DFT results

| crystal | symmetry | system | functional | surface energy γ [J/m²] |
|---|---|---|---|---|
| PtMgTe | F$\bar{4}$3m, cubic | (1 1 0) face | r2SCAN+rVV10 | 0.82 |